We ran LDA on Cu2CdSnSTe3 (space group Cm, #8) (at 0.5 GPa) and found that its density of states within about 0.2 eV of the Fermi energy is 0.070 states/eV per atom. We ran SOGGA on CdZn4Se4Te (space group R3m, #160) (+0.8% biaxial strain in the (11-20) plane) and found that its volume is 24.5 Å³ per atom. When CdSn3Se4 (space group P4/mmm, #123) is calculated with HSE03, the calculated band-gap energy is 0.00 eV. When Na2TiCrS4 (space group P2/m, #10) is calculated with MACE-MPA-0 (machine-learned potential) (remark: without LO-TO splitting), the highest-frequency Γ mode without LO–TO splitting is 306 1/cm.